r²SCAN run on monoclinic Pt2SnSb3 in Pm, neutral V_Pt (next to 4 Sb and 2 Sn), 24-atom cell, from the pure elements finished: defect formation enthalpy ΔH_f = 3.14 eV
SevenNet-0 (machine-learned potential) run on orthorhombic Hf2TiN2O3 in Amm2, neutral V_Hf (site 2 of 3), 48-atom cell, from the pure elements finished: defect formation enthalpy ΔH_f = 11.27 eV
PBEsol run on orthorhombic HfMnIr2 in Pmmm, neutral V_Ir (site 2 of 2), 32-atom cell, from the pure elements finished: defect formation enthalpy ΔH_f = 2.69 eV
AM05 run on monoclinic Cd2ZnSSe2 in Pm, neutral V_Zn (next to 2 S and 2 Se), 48-atom cell, from the pure elements (remark: doubtful: it includes the strain energy of another functional's geometry) finished: defect formation enthalpy ΔH_f = 3.26 eV
r2SCAN+rVV10+SOC run on rhombohedral Ta2W3S9Se in R3m, neutral V_W (site 1 of 3), 45-atom cell, from the pure elements (remark: doubtful: it includes the strain energy of another functional's geometry) finished: defect formation enthalpy ΔH_f = 5.28 eV
HSE06 run on Nb4AgSnC2 in P-6m2, neutral Ag-on-Sn antisite, 32-atom cell, from the pure elements (remark: doubtful: it includes the strain energy of another functional's geometry) finished: defect formation enthalpy ΔH_f = 0.01 eV
LDA run on tetragonal TiNi2Al5 in I4/mmm, neutral C_i, 32-atom cell, from the pure elements (remark: doubtful: it includes the strain energy of another functional's geometry) finished: defect formation enthalpy ΔH_f = 0.39 eV
PBEsol run on SnSi3 in Pmmn, neutral Sn vacancy, 32-atom cell, Sn-rich finished: defect formation enthalpy ΔH_f = 3.01 eV